Computed values

An iodine-for-tellurium substitution (I_Te) in PbSnSTe (space group R3m, No. 160) (substituted fraction x = 1/7) was studied in GGA-PBE, where its lattice parameter along the a axis equals 4.410 angstrom, its lattice parameter c equals 21.67 angstrom, its mean dopant–neighbour distance over the 6 closest atoms equals 3.398 angstrom and its relative change in volume per atom equals 1.292 %.
Within GGA-PBE, Zn6S5Te (space group Cm, No. 8) is found to have a lattice parameter along the a axis of 20.44 angstrom, a b-axis length of 3.940 angstrom and a lattice parameter c of 6.817 angstrom.
Within GGA-PBE, a two-dimensional structure of AlGaCl6 is found to have an ionization energy of 7.88 eV.
Within GGA-PBE, bcc Tl (remark: doubtful) is found to have a D(E) averaged from about 0.4 eV below to about 0.4 eV above EF of 0.576 states/eV per atom.
the (001) MnAu2 surface (space group I4/mmm, No. 139) (13.0 Å slab) was studied in GGA-PBE, where its net spin moment equals 1.39 μB per atom.
Within GGA-PBE, HfTiZr2O8 (space group P1) (remark: doubtful) is found to have a harmonic mean of the directional hole effective masses of 2.545 m_e.
A slab cut parallel to the (10-10) plane of MnBi (~11 Å thick) was studied in GGA-PBEsol, where its D(E) averaged from about 0.2 eV below to about 0.2 eV above EF equals 0.517 states/eV per atom, its spin polarization P close to the Fermi level equals -4.93 % and its maximum local spin moment equals 3.592 μB.
In3NAsSb (space group P3m1) was studied in PBE+D3, where its D(E) averaged from about 0.4 eV below to about 0.4 eV above EF equals 0.190 states/eV per atom.